Calculated properties

crystal; symmetry; system; experiment; theory; remark; result
cubic Ba4Au4BiSb3; P-43m, no. 215; -; -; PBEsol; without LO-TO splitting; maximum zone-center phonon frequency (no LO-TO splitting) 126 cm^-1
Mg2Zn2STe3; Pmm2; -; -; PBEsol; doubtful; static dielectric constant κ 9.8
gray antimony (Sb); -; +1% biaxial (11-20) strain at constant perpendicular cell length; -; SevenNet-l3i5 (machine-learned potential); -; "E_strained − E_unstrained 1.688 meV/atom; average in-plane normal stress (+ tensile, − compressive) 0.821 GPa"
tetragonal Li3Zn; P4/mmm, no. 123; -; -; PET-OMAD-S (machine-learned potential); -; formation enthalpy -0.07 eV/atom
monoclinic Mg2PbSnS4; P2/m, no. 10; -; -; HSE06; -; formation enthalpy -0.95 eV/atom
tetragonal Sc3Y2N5; I4/mmm, no. 139; -; -; MGGAC; -; calculated minimum direct energy gap 0.706 eV
tetragonal LaPdGe2Si; I4mm, no. 107; -; -; HISS; -; frequency of the lowest Γ-point optical mode (negative values denote imaginary frequencies) 100.4 cm^-1
tetragonal Mg2Hf2Zr; I4/mmm, no. 139; -; -; vdW-DF3-opt1; -; calculated E_g 0.00 eV
monoclinic GaAl3As4; Cm, no. 8; -; -; PET-OMAD-S (machine-learned potential); without LO-TO splitting; maximum zone-center phonon frequency (no LO-TO splitting) 368 cm^-1
Sr2GeO4; P21/m; -; -; SevenNet-l3i5 (machine-learned potential); -; formation enthalpy -2.46 eV/atom
cubic LaPdSb; F-43m, no. 216; -; -; rSCAN; -; formation enthalpy -1.24 eV/atom
hexagonal W3Te4; P63/m, no. 176; -; -; r2SCAN+SOC; -; density of states N(E) averaged over approximately E_F ± 0.4 eV 0.572 states/eV per atom
orthorhombic MoIr5; Cmmm, no. 65; at 8 gigapascals; -; PET-OMat-S (machine-learned potential); -; frequency of the lowest Γ-point optical mode (negative values denote imaginary frequencies) 109.7 cm^-1
tetragonal CaAgYZn; P4mm, no. 99; -; -; LAK; doubtful; density of states N(E) averaged over approximately E_F ± 0.2 eV 0.563 states/eV per atom
tetragonal TiMo5Sb2; P-4m2, no. 115; -; -; r2SCAN+SOC; -; volume 16.5 Å³/atom
ScGe2; Cmcm; +2% biaxial strain in the (001) plane; -; HSE06; without LO-TO splitting; maximum zone-center phonon frequency (no LO-TO splitting) 269 cm^-1
rhombohedral MgZrN2; R-3m, no. 166; (0001) plane strained biaxially by -1%; -; LC-ωPBE; -; calculated minimum direct energy gap 8.195 eV
tetragonal MgCdTe2; P-4m2, no. 115; (001) plane strained biaxially by -1.2%; -; PBEsol+D3; -; calculated minimum direct energy gap 1.639 eV
tetragonal Pt5InP; P4/mmm, no. 123; -; -; SCAN; -; calculated E_g 0.00 eV
Ba2CaGeTe4; P2/m; -; -; SevenNet-l3i5 (machine-learned potential); -; "shear modulus (VRH average) 16.94 GPa; Young's modulus E in the Hill approximation 43.04 GPa; Hill-averaged Poisson ratio 0.270; speed of sound (longitudinal, polycrystalline) 3.268 km/s; polycrystalline transverse sound velocity 1.834 km/s; Debye temperature (elastic) 182.4 K"
rhombohedral Ca2Au3Si; R-3m, no. 166; -; -; r2SCAN; -; product of resistivity and electron mean free path along the c direction 11.64 10⁻¹⁶ Ω m²
tetragonal magnesium selenide; P42/mnm, no. 136; (100) plane strained biaxially by +0.8%; unstrained MgSe (rock salt, Fm-3m): electronic permittivity 5.9, refractive index 2.44 (at 589 nm); PBEsol; -; "frequency of the lowest Γ-point optical mode (negative values denote imaginary frequencies) 24.97 cm^-1; average electronic part of the relative permittivity 4.542; static refractive index n(0) averaged over directions 2.131"
monoclinic YCuS2; P2/m, no. 10; -; -; HSE06; -; calculated minimum direct energy gap 2.494 eV
cubic Mg6Al2N; Fm-3m, no. 225; -; -; PBEsol; -; density of states N(E) averaged over approximately E_F ± 0.2 eV 0.443 states/eV per atom